When orthorhombic CsNa2CuCl4 [No. 63] is calculated with r²SCAN+rVV10, the formation energy is -1.80 eV per atom.